Formula; Symmetry; System; Method; Density of states within about 0.4 eV of the Fermi energy [states/eV per atom]
Chevrel-phase Mo6SnSe8; -; -; GFN1-xTB (tight binding); 0.918
AlB2-type HfB2; P6/mmm; Hf-site Na, 1 out of 8; OFR2; 0.136
palladium nickel nitride (PdNi3N); C2/m; -; PBEsol; 1.234
A15 Ta3Au; -; Au-site Pt, 1 out of 8; AM05; 1.095